| Compound | Space group | System | Method | Result |
|---|---|---|---|---|
| Fr2AsOF5 | I4mm | -1.6% uniaxial strain along [110] | HSE06 | lattice constant a 6.419 Å; unit-cell parameter c 9.845 Å; ρ_calc 5.175 g/cm^3; mean nearest-neighbour distance 2.097 Å; minimum distance from O to its nearest neighbors 1.655 Å; maximum first-shell O–neighbour separation r_max 1.655 Å |
| CoPd5 | R32 | - | r2SCAN | lattice constant a 4.744 Å; unit-cell parameter c 13.49 Å; ρ_calc 11.20 g/cm^3; mean nearest-neighbour distance 2.731 Å |